First-principles data

[RPA@r2SCAN] Sr3CaO4 [Pm-3m, #221]: formation energy from the elements = -3.1 eV per atom
[PET-OMat-S (machine-learned potential)] Ir7Ni2 [P-31m]: formation energy from the elements = 0.0 eV per atom
[MACE-MPA-0+D3(BJ) (machine-learned potential)] BaSr2Sc2O6 [I4/mmm, #139]: formation energy from the elements = -3.3 eV per atom
[HSE06] Mg2CrTaN4 [P2/m]: formation energy from the elements = -1.1 eV per atom
[SevenNet-l3i5 (machine-learned potential)] Na4Au2I5Cl [C2/m, #12]: formation energy from the elements = -0.9 eV per atom
[vdW-DF3-opt1] LaAg2GeSb [P4/nmm, #129]: formation energy from the elements = -0.5 eV per atom
[HSE06] Zr3TiO8 [Cmmm]: formation energy from the elements = -3.5 eV per atom
[SevenNet-l3i5 (machine-learned potential)] AgTeO3 [C2/m, #12] (remark: doubtful: it includes the strain energy of another functional's geometry): formation energy from the elements = -0.6 eV per atom
[PBEsol] InAl5As5Sb [Cm, #8]: formation energy from the elements = -0.3 eV per atom
[PET-OMat-S (machine-learned potential)] Ti3Co2Cu2Al [Pmm2, #25]: formation energy from the elements = -0.2 eV per atom
[LAK] NiAuPd3Ag [P-6m2, #187] (remark: doubtful: it includes the strain energy of another functional's geometry): formation energy from the elements = 0.2 eV per atom
[PBEsol] NaBeP [P6_3/mmc, #194]: formation energy from the elements = -0.5 eV per atom
[PBEsol] Y3Sc3Ga2N8 [R3m]: formation energy from the elements = -1.4 eV per atom
[LDA] CdFeRh4Al2 [P4/mmm] (remark: doubtful: it includes the strain energy of another functional's geometry): formation energy from the elements = -0.6 eV per atom
[PET-OMAD-S (machine-learned potential)] CuAg2VS3Se [Cm, #8]: formation energy from the elements = -0.5 eV per atom
[PBEsol] Al2PSb [Ama2, #40]: formation energy from the elements = -0.3 eV per atom